DFT results

At the GGA-PBEsol level, a Cu dopant on a Fe site in Fe3CoSi4 (R3) (on 1 of 12 sublattice sites) shows a mean density of states in a window of roughly ±0.4 eV centred on EF of 0.705 states/eV per atom, a spin polarization near the Fermi level of -4.35 %, a cell spin magnetic moment of 4.608 Bohr magnetons and a largest local magnetic moment (spin contribution) of 0.535 Bohr magnetons.

At the PBEsol+D3 level, a (100) film of Cd2HgTe3 (~14 Å thick ({11-20} of the parent hexagonal lattice), outermost Te replaced by Se) shows a calculated direct band gap of 1.124 eV.

At the LDA level, the ScHfTaO6(100) surface (P42nm) (4.8 Å slab) shows a calculated VBM–CBM gap of 3.9 eV.

At the HSE level, Li substituting for Cu (site 2 of 2) in PtCu3 (I4/mmm) (1 in 24) shows a mean density of states in a window of roughly ±0.4 eV centred on EF of 0.236 states/eV per atom.

According to GGA-PBEsol, a (001) film of In2HfO5 (about 11 Å thick (on the ordered crystal's own axes), with Ga for the outermost In) has a calculated VBM–CBM gap of 2.2 eV.

According to r²SCAN, the (10-10) surface of Mn2Ga2Sn (P-3m1) (7.5 Å film) has an electron work function of 4.1 eV.

According to HISS, InAlS2 (Ima2) has a CBM effective mass of 0.35 m0.

At the GGA-PBEsol level, the Sc4TiO4Se4(110) surface (C2/m) (10.1 Å slab) shows a VBM depth below vacuum of 5.4 eV.

At the r²SCAN level, a Si dopant on a B site (next to 4 As) in B4PAs2Sb (R3m) (on 1 of 16 sublattice sites) shows an energy of substitution of 1.9 eV.

According to TM, a neutral Ni interstitial in SrIrNiZn (R3m) (calculated in a cell of 32 atoms) has a mean density of states in a window of roughly ±0.4 eV centred on EF of 0.713 states/eV per atom.

According to GAM, a P dopant on a C site (next to 6 Ta) in Ta4VC5 (I4/mmm) (on 1 of 25 sublattice sites) (remark: doubtful: it includes the strain energy of another functional's geometry) has an energy of substitution of 1.5 eV.

At the WC level, the Ag5F4Br(100) surface (I4/m) (3.9 Å slab) shows an E_vac − E_CBM of 4.9 eV.